When the thermal ALD cycle Rh(acac)(CO)₂ / purge / SiH₄ / purge for Rh on Rh(111) (doses: 10 Pa for 2 s then 100 Pa for 10 s, with 5 s purges, acac: acetylacetonate) is calculated with a mean-field microkinetic model on rev-vdW-DF2 (worse than guessing on published processes) (remark: this model missed its lab check; the model has no sink for the precursor's carbon, so any that stays limits growth; saturation is unsure, as dense layers rebuild the surface; unlimited, CVD-like growth from an endless supply of gas, with solid Si favoured), the net Rh growth per cycle (300 °C) is 1.6 atoms/nm² and the net Rh growth per cycle (400 °C) is 47 atoms/nm².